* film of hexagonal AgCoO2(10-10) on tetragonal InGaAs2(100) [zincblende (110)]: r²SCAN+rVV10 with HSE06 band edges valence band lineup (AgCoO2 measured from InGaAs2) -1.25 eV, conduction band lineup (AgCoO2 measured from InGaAs2) 0.985 eV